DFT results

Calculations on hydrogen loss from adsorbed Si2H6 (Si2H6* → SiH3SiH2* + H*) on the Mo/Si-terminated (110) slab of tetragonal MoSi2 with optB88-vdW//rev-vdW-DF2 (remark: the same calculation in rev-vdW-DF2 missed its lab check; an adsorbate has partly split; it probably has a faster way to split) yield an activation barrier from the adsorbed reactant of 0.78 eV. With r2SCAN+rVV10//rev-vdW-DF2, we obtain for cyclo[C(CH2CH3)CH2CH2CH2CH2CH]* → cyclo[C(CH2CH3)CH2CH2CH2CHCH]* + H* on Ru(10-11) (remark: the same calculation in rev-vdW-DF2 missed its lab check) an activation barrier from the adsorbed reactant of 0.12 eV and an energy of the transition state relative to the gas-phase reactant of -1.88 eV. With rev-vdW-DF2, we obtain for SiFI2* dissociation to SiI2* + F* on Si-terminated IrSi(011) (cell axes ordered b < a < c) (remark: this method missed its lab check) an activation barrier from the adsorbed reactant of 0.44 eV. With RPBE//rev-vdW-DF2, we obtain for scission of surface-bound Ir(CH2CCH2)(CO)3 into surface-bound Ir(CO)3 and CH2CCH2 on Ir(111) (remark: a lower path, on which other bonds change too, may exist) an activation barrier from the adsorbed reactant of 0.80 eV. With r2SCAN+rVV10//rev-vdW-DF2, we obtain for the decomposition of surface-bound CHC(O)CHC(C)O to surface-bound CC(O)CHC(C)O and hydrogen adatom on Mo(111) (remark: the same calculation in rev-vdW-DF2 missed its lab check) an activation barrier from the adsorbed reactant of 0.96 eV. Calculations on the reaction Ti(CH3CH(CH2)CH3)(N(CH3)2)2Cl* → Ti(CH3C(CH2)CH3)(N(CH3)2)2Cl* + H* on Al-terminated Al3Ti(110) with rev-vdW-DF2 (remark: this method missed its lab check; further bonds break past the saddle) yield an activation barrier from the adsorbed reactant of 1.13 eV. Calculations on the reaction Rh(C2H4)2(Cp)* → Rh(cyclo[CCHCHCHCH])(C2H4)2* + H* on Rh(111) precovered with 5.1 H per nm² (periodic surface cell of 1.57 square nanometres) with rev-vdW-DF2 (remark: this method missed its lab check on clean surfaces' barriers) yield an activation barrier from the adsorbed reactant of 0.58 eV and an energy of the transition state less that on the clean surface, both relative to the gas of 0.05 eV. With optB88-vdW//rev-vdW-DF2, we obtain for the reaction cyclo[C(CHC)CCCHCH]* → cyclo[CCCCHCH]* + CHC* on Al-terminated RuAl(100) (remark: the same calculation in rev-vdW-DF2 missed its lab check) an activation barrier from the adsorbed reactant of 1.66 eV. Calculations on dissociation of adsorbed SiF2I into SiF2* and I* on Si-terminated Mo3Si(110) with r2SCAN+rVV10//rev-vdW-DF2 (remark: the same calculation in rev-vdW-DF2 missed its lab check) yield an activation barrier from the adsorbed reactant of 0.29 eV. Calculations on breakdown of Al(CH2CHCH2)(CH3)2 already adsorbed on Al/Co-terminated CoAl(110) into Al(CH2CHCH2)(CH3)* and CH3* with RPBE//rev-vdW-DF2 (remark: a bond is so stretched that an adsorbate may be little more than its pieces; the path may not begin at the reactant's pose) yield an activation barrier from the adsorbed reactant of 0.53 eV. Calculations on SiClF(ads) → SiCl(ads) + F(ads) on C54-TiSi2(131) (Si/Ti termination, a < b < c) with r2SCAN+rVV10//rev-vdW-DF2 (remark: the same calculation in rev-vdW-DF2 missed its lab check) yield an activation barrier from the adsorbed reactant of 0.24 eV. With rev-vdW-DF2, we obtain for the reaction AlH2(N(CH3)2)* → AlH2* + N(CH3)2* on Al/Rh-terminated RhAl(110) (remark: this method missed its lab check) an activation barrier from the adsorbed reactant of 0.86 eV and an energy of the transition state relative to the gas-phase reactant of -2.33 eV. With optB88-vdW//rev-vdW-DF2, we obtain for the decomposition of surface-bound CH3C(CH3)NC(CH3)NC(CH2)CH2 to surface-bound CH3C(CH2)NC(CH3)NC(CH2)CH2 and hydrogen adatom on Cu(111) (remark: the same calculation in rev-vdW-DF2 missed its lab check) an activation barrier from the adsorbed reactant of 0.75 eV. With rev-vdW-DF2, we obtain for breakdown of Al(CH3)2Cl2 already adsorbed on Al/Ni-terminated NiAl(110) into Al(CH3)Cl2* and CH3* (remark: this method missed its lab check; an earlier saddle may be higher; only an estimate, as no saddle converged) an activation barrier from the adsorbed reactant of 0.91 eV. Calculations on CH2NH(ads) → CH2(ads) + NH(ads) on TiSi(210) (Si termination, cell axes b < c < a) with optB88-vdW//rev-vdW-DF2 (remark: the same calculation in rev-vdW-DF2 missed its lab check) yield an activation barrier from the adsorbed reactant of 0.94 eV and an energy of the transition state relative to the gas-phase reactant of -0.67 eV. With r2SCAN+rVV10//rev-vdW-DF2, we obtain for the RuH2(PF3)4_ads → RuH2(PF3)3_ads + PF3_ads step on the Ru/Si-terminated surface of CsCl-type RuSi(110) (remark: the same calculation in rev-vdW-DF2 missed its lab check) an activation barrier from the adsorbed reactant of 0.23 eV and an energy of the transition state relative to the gas-phase reactant of -0.92 eV.